Simulation summary

BSG (Si30B8O72, B:Si = 4:15), reaction Si-O + HCl → Si-Cl + H-O of one molecule with one Si-O bond, TS structure for a 1.62 Å scissile bond chosen as representative, where the attacked silicon has 4 O ligands and the leaving oxygen binds 2 Si at 151° to the bond | r2SCAN+rVV10 (remark: the glass is a bond-switching model) | attacked-Si Bader charge: 3.21 e | QTAIM charge of the leaving O atom: -1.55 e | Bader charge q of the Cl from the incoming molecule: -0.69 e | Bader charge of the transferred hydrogen: 0.63 e
amorphous silicon oxycarbide with 9% C and no H (modelled as Si42C10O64), reaction Si-O + HBr → Si-Br + H-O of one molecule with one Si-O bond, at one 1.67 Å bond picked for a low product, with the attacked Si bonded to 4 O, and the leaving O to 2 Si at an angle of 133° to the bond, in the product | r2SCAN+rVV10 (remark: the glass is a bond-switching model) | attacked-Si Bader charge: 3.13 e | QTAIM charge of the leaving O atom: -1.44 e | Bader charge q of the Br from the incoming molecule: -0.67 e | Bader charge of the transferred hydrogen: 0.64 e
hydrogenated amorphous silicon carbide (SiC:H) with 42% H (modelled as Si40C44H60), reaction Si-H + H2S → Si-SH + H2 of one molecule with one Si-H bond, at one 1.49 Å bond picked for a low product, with the attacked Si bonded to 1 H and 3 C, and the leaving H to 1 Si, in the product | r2SCAN+rVV10 (remark: the glass is a bond-switching model) | attacked-Si Bader charge: 2.74 e | Bader charge q of the S from the incoming molecule: -0.68 e
silicon-rich hydrogenated amorphous silicon nitride (SiN:H) with 13% H (modelled as Si52N56H16), reaction Si-Si + HCl → Si-Cl + H-Si of one molecule with one Si-Si bond, at one 2.28 Å bond picked as typical, with the attacked Si bonded to 2 N and 2 Si, and the leaving Si to 2 N and 2 Si at angles of 86°, 102° and 119° to the bond, in the product | r2SCAN+rVV10 (remark: the glass is a bond-switching model; other bonds change too; the attacked bond doesn't fully break) | attacked-Si Bader charge: 2.22 e | QTAIM charge of the leaving Si atom: 1.71 e | Bader charge q of the Cl from the incoming molecule: -0.74 e | Bader charge of the transferred hydrogen: -0.75 e